DFT results

BaLa2VO5 (space group Immm, orthorhombic) by r2SCAN+U => hole effective mass along the a axis 6.6 m_e, hole effective mass along the c axis 16 m_e, hole mass along the b-axis 39 m_e
FrAuSiS3 (space group C2/m) by r2SCAN+rVV10 => hole mass along the b-axis 1.1 m_e, hole band mass in a direction inclined at 11° to [001] 1.2 m_e, hole eff. mass (11° from bc-plane normal) 1.3 m_e